Q: What does PET-OMAD-S (machine-learned potential) give for orthorhombic platinum monogermanide (shear strain of +2.4% between the [001] and [100] directions)?
A: The E_strain is 2.177 meV atom⁻¹ and the stress in shear is 1.830 GPa.

Task: estimate the PBE+D3(BJ) result for BiSbTe3 (R-3m) (uniaxial strain ε = +3% along [1-100]).
Answer: E_strain 4.397 meV atom⁻¹ and tension-positive uniaxial stress 1.442 GPa

Task: estimate the Stillinger-Weber (force field) result for Cd5SSe2Te2 (R3m) (+1% uniaxial strain along [0001]).
Answer: E_strain 0.702 meV atom⁻¹ and tension-positive uniaxial stress 0.766 GPa

Task: estimate the r²SCAN result for Ru4Pt2NiAl7 (P4mm) (uniaxial strain ε = -0.8% along [110]).
Answer: DOS within ~0.4 eV of E_F 0.416 states/eV per atom, E_strain 0.833 meV atom⁻¹ and tension-positive uniaxial stress -2.493 GPa

Task: estimate the revPBE result for TiSi (Cmmm) (-2% uniaxial strain along [001]).
Answer: DOS within ~0.2 eV of E_F 0.585 states/eV per atom and mean Fermi speed 4.619 10⁵ m/s

Q: What does GGA-PBE give for Tb2FeGe3 (Pnma)?
A: The a-axis lattice constant is 6.215 Å, the lattice constant b is 4.372 Å and the lattice parameter c is 17.31 Å.

Q: What does MACE-MPA-0 (machine-learned potential) give for SnCd2Se2Te (Immm)?
A: The heat of formation is -0.41 eV atom⁻¹.

Task: estimate the TPSS result for simple cubic elemental antimony (remark: doubtful).
Answer: DOS within ~0.4 eV of E_F 0.503 states/eV per atom

Q: What does GGA-PBE give for ScIn2GaO6 (R3) ((0001)-plane biaxial strain: +2%, cell clamped out of plane)?
A: The calculated smallest valence-to-conduction band gap at the same k-point is 2.076 eV.

Q: What does MACE-MPA-0 (machine-learned potential) give for MgCd2ZnO4 (Pm)?
A: The heat of formation is -1.64 eV atom⁻¹.

Task: estimate the GGA-PBE result for AgLi2F3 (I4/mmm).
Answer: heat of formation -2.14 eV atom⁻¹

Task: estimate the DFT-LDA result for SnGe7Se8 (Cm) ((001)-plane biaxial strain: +2.4%, cell clamped out of plane) (remark: doubtful).
Answer: CBM effective mass 0.21 mₑ